Crystal & Functional & Remark & Result \\
\hline
Pd(111) in contact with orthorhombic perovskite-structured LaScO3(100) & r2SCAN+rVV10 & this method failed a lab check: a work of adhesion's change between two substrates & W_sep 1.45 J m⁻²; work of adhesion (limited to the metal's work of cohesion) 1.45 J m⁻²; contact angle (CA) 103 ° \\
Nb3Ge(110)/CaTiO3(100) interface & r2SCAN+rVV10 & this method failed a lab check: work of separation & W_sep 2.29 J m⁻² \\
Al(110)/BaB2Se6(001) interface & r2SCAN+rVV10 & this method failed a lab check: work of separation & W_sep 0.694 J m⁻² \\
ZrTe3(10-1)/cubic GaN(110) interface & r2SCAN+rVV10 & this method failed a lab check: work of separation & W_sep 0.671 J m⁻² \\
TmIn3(100)/PbSe(100) interface & r2SCAN+rVV10 & this method failed a lab check: work of separation & W_sep 1.42 J m⁻² \\
R-3m Sb2Te2Se(0001) on Cmcm NaAlF4(010) & r2SCAN+rVV10 & - & W_sep 0.216 J m⁻²; minimum atom–atom distance between film and substrate 3.28 Å; interface dipole (ID) 0.322 eV \\
P4/mmm NbIr(100) on Pm-3m MgPd(110) & r2SCAN+rVV10 & - & W_sep 3.41 J m⁻²; minimum atom–atom distance between film and substrate 2.62 Å; junction contact potential 0.469 eV \\
MnSb(10-10)/NaBr(100) interface, coincidence cell 2 & r2SCAN+rVV10 & this method failed a lab check: work of separation & W_sep 0.168 J m⁻² \\